DFT results

Compound & Space group & System & Functional & Nearest-neighbor distance averaged over all atoms [angstrom] & Distance between the top and bottom atomic planes of the slab [angstrom] & Minimum interatomic distance [angstrom] \\
\hline
NaLaTiO4 & P4/nmm & (100) surface, 5.6 Å film & hybrid DFT (HSE06) & 2.014 & 4.234 & 1.695 \\
Zr$_{2}$NiP$_{2}$ & P6$_{3}$/mmc & (11-20) surface plane, t$_{film}$ = 7.5 Å & DFT (r2SCAN) & 2.402 & 6.006 & 2.098 \\
Y2Ge3 & Immm & (001) surface, 8.3 Å film & DFT (r2SCAN) & 2.829 & 7.484 & 2.735 \\
Ir$_{3}$Zn & I4/mmm & (100) surface plane, t$_{film}$ = 3.8 Å & DFT (r2SCAN) & 2.547 & 2.768 & 2.510 \\